Task: estimate the r²SCAN result for CoCu4Ge (P2_1/m).
Answer: calculated bandgap energy 0.00 eV